Computed values

| Compound | Symmetry | System | Theory | Remark | Result |
|---|---|---|---|---|---|
| CaHfN2 | P4_32_12 | - | r2SCAN meta-GGA | - | net moment 0.00 μB/atom |
| TmAuW2O8 | P2/c | - | HSE06 hybrid DFT | - | energy of formation -2.14 eV/atom |
| (041)-oriented HfTa2C surface | Cmmm | - | r2SCAN+rVV10 | - | work function 3.34 eV |
| TiSn7O16 | Immm | interstitial O | r2SCAN, against HSE06's band edges | - | defect's acceptor level, above the valence-band top 3.10 eV; defect's deepest level, from the nearer band edge 0.29 eV |
| Ba3V4O13 | C2/c | - | r2SCAN meta-GGA | - | electronic permittivity 3.32; lowest optical vibration at Γ 51 cm⁻¹; highest vibration at Γ, with the longitudinal shift 986 cm⁻¹ |
| (10-17)-oriented SnSb3 surface | R3m | - | r2SCAN+rVV10 | - | surface energy 0.50 J/m2 |
| CaEu4O5 | I4/m | - | r2SCAN meta-GGA | 98% if the elements aren't told apart | share of the equilibrium shape on its main form of face 66 % |
| Mg2Zr | C2/m | (001) surface | r2SCAN meta-GGA | on (001), nearest to Mg | barrier to splitting adsorbed H2O in r2SCAN 0.35 eV; transition-state energy for splitting H2O in r2SCAN -0.223 eV |
| (001)-oriented orthorhombic distrontium silicide surface | - | - | r2SCAN+rVV10 | - | ionization energy 2.53 eV |
| (21-3)-oriented Zn12ZrGe5O24 surface | P1 | - | r2SCAN meta-GGA | may be polar | surface energy 1.12 J/m2 |
| MgSeO4 (magnesium selenate) | Cmcm | - | r2SCAN+rVV10 | - | volume 11.9 Å³/atom |
| BaSrCeBiO6 | P-1 | - | r2SCAN+rVV10 | - | elongation of the equilibrium shape 1.11; flatness of the equilibrium shape 1.12; share of the equilibrium shape on its main form of face 23 %; mean surface energy of the equilibrium shape 0.84 J/m²; formation energy of a 5 nm particle -2.635 eV per atom |
| CaAu2In | Fm-3m | - | r2SCAN+rVV10 | - | net moment 0.00 μB/atom |
| Sn(SCN)F | Pnma | interstitial Ga | the study of a defect (r2SCAN+rVV10, against HSE06's band edges) | - | defect's formation energy in mid-gap, under the growth that favours it 2.94 eV; interstitial's formation energy in mid-gap, from its element 1.36 eV |
| Cu3ZnN | Pm-3m | - | r2SCAN meta-GGA | - | volume 11.8 Å³/atom |
| FeB-type TiSi | Pnma | dilute Sc solute | r2SCAN meta-GGA | - | heat of solution of Sc -1.30 eV; heat of solution of Sc at saturation 0.39 eV; change of volume by one atom of Sc 5.8 Å³ |
| monoclinic AlNbO4 | C2/m | - | G₀W₀@r2SCAN (with r2SCAN's spin-orbit coupling added) | - | computed least direct gap by G0W0 with spin-orbit coupling 5.67 eV; computed excess of the least direct gap over the band gap by G0W0 with spin-orbit coupling 0.24 eV |
| (010)-oriented LiFeSi3O8 surface | P-1 | - | r2SCAN+U | - | surface energy 0.94 J/m2 |
| Be2SnGeP4 | I-4 | - | r2SCAN meta-GGA | - | bulk modulus 84 GPa |
| TiNbRu2 | Fm-3m | - | r2SCAN+rVV10 | - | shear modulus 85 GPa; Young's modulus 228 GPa |
| CeCoGe3 | I4mm | - | r2SCAN meta-GGA | - | bulk modulus 102 GPa |
| Sr2NiGe3 | P6/mmm | - | r2SCAN meta-GGA | - | density 5.31 g/cm³; energy above competing phases -14 meV/atom; cohesive energy 3.93 eV/atom; states at Fermi level 0.40 per eV per atom |
| CaBe2N2 | P-3m1 | - | HSE06 hybrid DFT | - | computed least direct gap 4.23 eV |
| LaAuO2 | P63/mmc | - | r2SCAN meta-GGA | - | volume 19.4 Å³/atom |
| V2CuC | P63/mmc | - | r2SCAN meta-GGA | - | net moment 0.00 μB/atom |
| Fe7Al3 | C2/m | (510) surface | r2SCAN meta-GGA | - | surface energy 2.06 J/m2 |
| tetragonal palladium monosulfide | - | interstitial Cu | a hydrogen-like model (on r2SCAN's band mass) | a hydrogen-like estimate | defect's donor level, below the conduction-band bottom 0.02 eV; defect's deepest level, from the nearer band edge 0.02 eV |
| Rb2O2 (dirubidium peroxide) | Immm | - | r2SCAN meta-GGA | - | shear modulus 11 GPa; Young's modulus 29 GPa |
| (310)-oriented Mo3Zn2N surface | P4_132 | - | r2SCAN meta-GGA | - | surface energy 2.30 J/m2 |
| Sr2(O2)F2 | C2/m | - | HSE06 with spin-orbit coupling where it matters, over all directions | - | mean electron mass 0.99 m_e |
| PtGaSn | F-43m | - | r2SCAN meta-GGA | - | bulk modulus 118 GPa |
| Y2Ge2O7 (yttrium digermanate) | P2_1/c | (10-2) slab | r2SCAN meta-GGA | - | surface energy 0.90 J/m2 |